First-principles data

formula  symmetry  theory  result
hexagonal Y5Sc4  P63/mcm, #193  DFT (r2SCAN)  ε_2 at 3 eV excluding the intraband (Drude) term 9.4; ε_2 at 5 eV excluding the intraband (Drude) term 3.8
orthorhombic Mo5Cr  Cmmm, #65  DFT (r2SCAN)  ε_2 at 0.5 eV excluding the intraband (Drude) term 101; ε_2 at 0.75 eV excluding the intraband (Drude) term 76; ε_2 at 1 eV excluding the intraband (Drude) term 61; ε_2 at 1.25 eV excluding the intraband (Drude) term 39; ε_2 at 1.5 eV excluding the intraband (Drude) term 31; ε_2 at 2 eV excluding the intraband (Drude) term 31
tetragonal Ta5Cr4Ru  P4/mmm, #123  DFT (r2SCAN)  ε_2 at 0.5 eV excluding the intraband (Drude) term 47; ε_2 at 0.75 eV excluding the intraband (Drude) term 57; ε_2 at 1 eV excluding the intraband (Drude) term 40; ε_2 at 1.25 eV excluding the intraband (Drude) term 29; ε_2 at 1.5 eV excluding the intraband (Drude) term 26; ε_2 at 2 eV excluding the intraband (Drude) term 25
monoclinic Pd8Ag2Bi  C2/m, #12  DFT (r2SCAN)  ε_2 at 3 eV excluding the intraband (Drude) term 11; ε_2 at 5 eV excluding the intraband (Drude) term 5.6
YIr4Si2  P42/mnm  DFT (r2SCAN)  ε_2 at 3 eV excluding the intraband (Drude) term 15; ε_2 at 5 eV excluding the intraband (Drude) term 8.0
Sc2GeAs  R-3m  DFT (r2SCAN)  ε_2 at 3 eV excluding the intraband (Drude) term 13; ε_2 at 5 eV excluding the intraband (Drude) term 7.8
orthorhombic Ti3CoN  Cmcm, #63  DFT (r2SCAN)  ε_2 at 3 eV excluding the intraband (Drude) term 17; ε_2 at 5 eV excluding the intraband (Drude) term 8.7
rhombohedral Mg4TiNb3N8  R-3m, #166  DFT (r2SCAN)  ε_2 at 0.5 eV excluding the intraband (Drude) term 5.5; ε_2 at 0.75 eV excluding the intraband (Drude) term 1.1; ε_2 at 1 eV excluding the intraband (Drude) term 0.38; ε_2 at 1.25 eV excluding the intraband (Drude) term 0.23; ε_2 at 1.5 eV excluding the intraband (Drude) term 0.29; ε_2 at 2 eV excluding the intraband (Drude) term 0.56
CaY3Rh4  P4/mmm  DFT (r2SCAN)  ε_2 at 0.5 eV excluding the intraband (Drude) term 44; ε_2 at 0.75 eV excluding the intraband (Drude) term 38; ε_2 at 1 eV excluding the intraband (Drude) term 33; ε_2 at 1.25 eV excluding the intraband (Drude) term 19; ε_2 at 1.5 eV excluding the intraband (Drude) term 13; ε_2 at 2 eV excluding the intraband (Drude) term 8.5
Ag2Au3Sb  Cmmm  DFT (r2SCAN)  ε_2 at 3 eV excluding the intraband (Drude) term 7.6; ε_2 at 5 eV excluding the intraband (Drude) term 5.0
ErPdAl  P-62m  DFT (r2SCAN)  ε_2 at 3 eV excluding the intraband (Drude) term 13; ε_2 at 5 eV excluding the intraband (Drude) term 6.6
Sc2Cu6Al  P-3m1  DFT (r2SCAN)  ε_2 at 3 eV excluding the intraband (Drude) term 9.0; ε_2 at 5 eV excluding the intraband (Drude) term 7.4
monoclinic GeNb2Se6  C2/m, #12  r2SCAN+rVV10  ε_2 at 3 eV excluding the intraband (Drude) term 9.8; ε_2 at 5 eV excluding the intraband (Drude) term 14
monoclinic Bi5O2S5  C2/m, #12  DFT (r2SCAN)  ε_2 at 0.5 eV excluding the intraband (Drude) term 13; ε_2 at 0.75 eV excluding the intraband (Drude) term 10; ε_2 at 1 eV excluding the intraband (Drude) term 5.2; ε_2 at 1.25 eV excluding the intraband (Drude) term 4.3; ε_2 at 1.5 eV excluding the intraband (Drude) term 5.2; ε_2 at 2 eV excluding the intraband (Drude) term 6.3
rhombohedral Y2Ir3Cu  R-3m, #166  DFT (r2SCAN)  ε_2 at 3 eV excluding the intraband (Drude) term 14; ε_2 at 5 eV excluding the intraband (Drude) term 7.2
cubic Ni3TiTe4  P-43m, #215  DFT (r2SCAN)  ε_2 at 0.5 eV excluding the intraband (Drude) term 44; ε_2 at 0.75 eV excluding the intraband (Drude) term 31; ε_2 at 1 eV excluding the intraband (Drude) term 27; ε_2 at 1.25 eV excluding the intraband (Drude) term 9.3; ε_2 at 1.5 eV excluding the intraband (Drude) term 5.0; ε_2 at 2 eV excluding the intraband (Drude) term 8.2